Calculated properties

Task: estimate the HSE06 ΔSCF on r²SCAN+rVV10 geometries result for a Cl atom (bonded to Si, and to Hf of the surface; Cl-Si 2.30 Å, Cl-surface Hf 2.69 Å) of intact adsorbed SiMeCl3 on hydroxylated (-111) surface of monoclinic HfO2 with 2.3 terminal and 2.3 bridging OH groups per nm² (0.76 nm⁻² coverage) (remark: not checked against measurements; at best metastable, as a reacted form is lower).
Answer: core-level Cl 2p3/2 binding-energy shift (relative to Cl bonded to Si in gaseous SiMeCl3) -2.26 eV

Q: What does HSE06 give for the tin–vacancy complex (Sn_Ga–Va_Ga) in IGZO [P2/m] (ordered-cation model, N↑ − N↓ equivalent to 1 μB at q = +1 and 2 μB at q = 0, q = +1 not in its lowest-energy configuration but a metastable one) (remark: may be a broken-symmetry spin state; one charge is never the lowest (negative U); the spin is unsure; the carrier's state changes on the way, so the curve is extrapolated; from an extrapolated curve; such barriers missed their lab check, and real ones can be far lower)?
A: The ΔEb for electron capture, q = +1 (classical, from potential energy curves along the configuration coordinate) is 0.63 eV and the Marcus electron-capture barrier, q = +1 is 0.52 eV.

Q: What does r²SCAN give for an O atom (neighbours Zn at 1.97 Å (which has 4 O), Zn at 2.02 Å (4 O), Zn at 2.04 Å (4 O), In at 2.22 Å (6 O)) in amorphous indium-zinc oxide (1:3 In:Zn) (melt-quench model no. 5, without defects) (remark: not checked against measurements; a learned potential made the glass)?
A: The initial-state O 1s core-level binding energy shift relative to the O average in the defect-free film is 0.42 eV.

Q: What does PBEsol ΔSCF on r²SCAN+rVV10 geometries give for a C atom (in C2H5; bonded to 3 H and C; one of 3 alike) of reacted AlEt3 (split into Al (on N) and 3 × C2H5 (on Si)) on bare β-Si3N4(0001) (coverage 0.67 per nm²) (remark: its lab check passed, but had no case like this; the surface is metastable, as it has a lower form; other products may be lower)?
A: The C 1s core-level binding energy (CLBE, from the surface's pre-adsorption vacuum level, aligned to one measured peak) is 289.79 eV.

Task: estimate the ωB97M-V/C-PCM//B3LYP-D4 result for the aqueous cleavage of the Zr-O bond of Zr(OH)F2-OZr(OH)3 (a cluster model of ZrO2) by HF2⁻ (3 further explicit waters, etchant at 1 mol/L, a path on which the metal first binds the new group) (remark: this method missed its lab check; the metal has fewer neighbors than in many solids, so may react far more easily than its film; the metal may hold too few waters; ωB97M-V's barriers on metals are below measured ones; forms with a further bridge, which can be much lower, were left out).
Answer: maximum Gibbs energy rise from the reactants or any minimum to a later transition state at 25 °C 43.1 kJ mol⁻¹ and log10 of the reaction rate per bond in 1/s from the Eyring equation at 25 °C with 1 M etchant 5.2

Task: estimate the optB88-vdW//rev-vdW-DF2 result for the decomposition of adsorbed Al(N(CH3)2)F to adsorbed AlF and N(CH3)2 on the Al/Ru termination of RuAl(110) (remark: the same calculation in rev-vdW-DF2 missed its lab check).
Answer: activation energy from the adsorbed reactant 0.48 eV

Q: What does r²SCAN+rVV10 give for the band of the umbrella of CH3 bonded to Si (2 modes per cell) at the reacting site after the step O-H* + SiMe3(OMe) → O-SiMe2(OMe)* + CH4 on α-cristobalite SiO2(101) surface with 4.9 single silanol groups per nm² (cell area 1.6 nm²) (remark: such values missed their lab check in r2SCAN+rVV10; the product may have lower forms)?
A: The min. harmonic freq. in the band is 1277 1/cm and the harmonic vibrational frequency of the band's highest mode is 1284 1/cm.

Q: What does r²SCAN on HSE06 geometries give for the germanium–zinc complex (Ge_Al–Zn_Al) in α-aluminum oxide [R-3c] (charge +1, spin 1/2, about C1 symmetry, nucleus: Ge with 6 O at 1.81 to 1.96 Å, part of the defect, 3.22 Å from the atom with the most spin)?
A: The e²qQ/h of ⁷³Ge is 13.7 MHz and the Voronoi atomic spin population ρ is 0.000 electrons.

Q: What does DD-PBE0 on HSE06 geometries give for interstitial W in zinc-blende SiGe [F-43m] (an ordered alloy, charge +1, spin 1/2, about C3v symmetry, nucleus: Ge with 4 Si at 2.40 to 2.52 Å and 1 W at 2.79 Å, 2.79 Å from the atom with the most spin, mean of 3 alike) (remark: sensitive to the k-mesh; the isotropic part lacks core polarization)?
A: The isotropic ⁷³Ge hyperfine constant is -1.33 MHz and the b(⁷³Ge) (hyperfine tensor with A∥ = a + 2b) is -3.64 MHz.

Task: estimate the HSE06 result for O on N's site next to Sc on Al's site in wurtzite AlN [P63mc] (in its lowest form at each charge) (remark: not checked against measurements).
Answer: ΔEf (q = -1, EF = E_VBM) at a hydrostatic volume change ΔV/V0 = -1.5% 246 meV, ΔEf (q = -1, EF = E_VBM) at a hydrostatic volume change ΔV/V0 = +1.5% -244 meV, formation enthalpy change of the defect in charge state -1 with -2% equibiaxial strain in the (001) plane, Fermi energy at the valence-band edge 546 meV, formation enthalpy change of the defect in charge state -1 with +2% equibiaxial strain in the (001) plane, Fermi energy at the valence-band edge -594 meV, strain-induced shift in formation energy for the lowest-energy defect orientation, uniaxial stress along [100], -1% strain, q = -1, EF = E_VBM 98 meV and strain-induced shift in formation energy for the lowest-energy defect orientation, uniaxial stress along [100], +1% strain, q = -1, EF = E_VBM -116 meV

Task: estimate the harmonic transition-state theory on rev-vdW-DF2 result for the reaction Al(dmap)Cl2* → Al(dmap)Cl* + Cl* on Al/Cu-terminated η2-CuAl(001) (axes b < c < a) (dmap: 1-dimethylamino-2-propoxide) (remark: this method missed its lab check on barriers).
Answer: log10 k_fwd (s⁻¹) at 200 °C 10.8, log10 k_fwd (s⁻¹) at 300 °C 11.1, log10 k_fwd (s⁻¹) at 400 °C 11.3, log10 of the reverse rate constant in s⁻¹ at 300 °C, per site at unit coverages 8.6 and reactive sticking coefficient at 300 °C (log10) 0.0

Q: What does rev-vdW-DF2 give for the reaction Ti(N(CH3)2)2Cl2* → Ti(CH3NCH2)(N(CH3)2)Cl2* + H* on Si-terminated C49-TiSi2(021) (axes a < c < b) (remark: this method missed its lab check; the barrier may be too low, as DFT didn't follow the whole path)?
A: The activation energy from the adsorbed reactant is 0.75 eV and the transition-state energy referenced to the vapour-phase reactant is -0.94 eV.

Task: estimate the PBEsol result for an adsorbed Bi4 cluster on fully H-capped 4H-SiC(0001) (one Si–H bond per top-layer Si) (minimum-energy configuration found, non-reacted with the surface) (remark: the same calculation in r2SCAN+rVV10 missed its lab check).
Answer: energy released per atom on forming the adsorbed cluster from free gas-phase atoms (positive if exothermic) 2.44 eV and fragmentation energy into adsorbed clusters of 2 and 2 atoms 3.46 eV

Task: estimate the DD-r²SCAN result for titanium-site palladium (Pd_Ti) in tetragonal STO [I4/mcm] (total spin moment of 1 μB in the -1 charge state and 2 μB in the -2 charge state) (remark: depends on the cell's size; may include a distortion of the host itself).
Answer: ΔQ in the one-dimensional configuration coordinate diagram (-1/-2) 2.24 amu^½ Å and maximum displacement of any atom between the q = -1 and q = -2 geometries 0.17 Å

Task: estimate the r²SCAN+rVV10 result for the •As(Ga2As) dangling bond near the Al2O3/GaAs(001) interface with As termination (1.2 Å into the GaAs from interface 1, the upper As-terminated (001) face of GaAs against Al2O3, total charge 0, reaction: among the atoms of As• + HCl, a step that breaks Cl-H and forms As-H) (remark: one path at one site in one model; not checked against measurements).
Answer: energy of the initial state relative to the neutral passivated site alone and a free H atom -1.35 eV and energy of the final state relative to the neutral passivated site alone and a free H atom -3.08 eV

Q: What does r²SCAN+rVV10 on rescaled r²SCAN geometries give for interstitial O in ZrB2 [P6/mmm] (most stable site, O taken from H2O with release of H2) (remark: not checked against measurements)?
A: The E_sol (no ZPE) is 3.70 eV and the energy of solution corrected for zero-point vibrations using r2SCAN frequencies is 3.52 eV.